individual Au atom on the (100) surface of Mo by PBEsol → shortest distance to an Mo atom at the most stable adsorption site 2.74 Å, perpendicular height over the clean surface's highest atom, in the most favorable site 1.67 Å, Bader charge at the most stable site -0.69 e, absolute Hirshfeld spin moment of the adatom at its most stable site 0.00 Bohr magnetons